Calculated properties

indium gallium oxide (amorphous, 1 In per 5 Ga), 60 Ga atoms, defect-free, quenched sample 4 | HSE06 on r²SCAN geometries (remark: such values missed their lab check; a learned potential made the glass) | ⁷¹Ga C_Q magnitude averaged over all sites: 19.3 MHz | mean absolute value of C_Q (eQV_zz/h) for ⁷¹Ga in the 36 GaO4 units: 19.7 MHz | mean absolute value of C_Q (eQV_zz/h) for ⁷¹Ga in the 23 GaO5 units: 19.0 MHz
cubic AlGa3P4 in P-43m, Li_{Ga} center, an ordered alloy | r²SCAN | nearest-neighbor Li-P distance (charge state -1): 2.36 Å | Li off-site displacement, q = -1: 0.06 Å | nearest-neighbor Li-P distance (charge state -2): 2.36 Å | Li off-site displacement, q = -2: 0.01 Å
bare Ge(100), with buckled dimers (p(2×2)), O atom (in CO; bonded to C) of reacted W(CO)6 (split into C5O5W (on Ge) and CO (on Ge)), coverage 0.78 per nm² | r²SCAN ΔSCF on r²SCAN+rVV10 geometries (remark: its lab check passed, but had no case like this; other products may be lower; less sure, as electrons probably drifted into a level that the hole pulls down) | binding energy Eb of the oxygen 1s level with respect to the vacuum level of the surface without adsorbates (calibrated to one measured line): 538.23 eV
Si-Ge bond oxidation of the SiGe model cluster Si(OH)3-GeH3 by aqueous peroxyacetic acid/HF, 3 further explicit waters, etchant at 1 mol/L, its parts already together, multistep oxidation | PBE0-D3(BJ)/SMD//B3LYP-D4 (remark: this method missed its lab check; the change with temperature is unreliable; ωB97M-V's barriers for Ge and SiGe are far above those from measured etch rates) | log10 of the pseudo-first-order Eyring rate constant per bond in s⁻¹ at 80 °C and 1 mol/L preassociated etchant: 0.3
the aqueous cleavage of the Si-N bond of SiF3-N(CH3)2 (a cluster model of SiCN) by H3PO4, 3 further explicit waters, etchant at 1 mol/L, associative path | r²SCAN-D4/SMD//B3LYP-D4 (remark: this method missed its lab check; no saddle was found, so a constrained structure stands in for it) | ΔG(isolated reactants → Si–N cleavage TS4) at 25 °C: -3.0 kJ mol⁻¹
(V_N + 2F) defect near the interface of HfO2 with the GaN(0001) substrate, 1.5 Å into the GaN from interface 1, the Ga face, (0001), of GaN against HfO2 | HISS (remark: one site in one model; a metastable level in HSE06; the same calculation in HSE06 missed its lab check) | defect transition level (0/-1) above EV of GaN: 3.31 eV
subsurface interstitial N under the Al-terminated Al3Ta(110) surface, the most weakly bound atom of an adsorbed layer of 4.3 N atoms/nm² (3 per cell), with the others left on the surface, most stable site 2.15 to 5 Å deep | rev-vdW-DF2 | maximum host displacement Δr_max due to all N atoms in the cell: 0.34 Å | host deformation energy E_def (per cell, all N atoms combined): 1.21 eV
uncovered (110) surface of SnO2 with the rutile structure, ordered monolayer of the carboxylic acid C19H38O2 (R-COOH → RCOO* + H*, R = octadecyl, H* on a surface anion), 2.33 molecules per nm², 1 per cell | rev-vdW-DF2 (remark: not checked against measurements; sensitive to the slab's thickness) | per-molecule reaction energy ΔEr (from the uncoated surface and gaseous reactant, ΔEr < 0 favorable): -3.88 eV | ΔE_rxn per unit area (vs uncoated surface + gas, negative if exothermic): -9.0 eV/nm²